Simulation summary

Calculations on the Rh-Cu-Pd compound Rh<sub>3</sub>Cu<sub>2</sub>Pd in #189 with revPBE (remark: doubtful: it includes the strain energy of another functional's geometry) yield an energy of mixing from RhCu and RhPd in the P-6m2 structure of -8.442 meV/atom.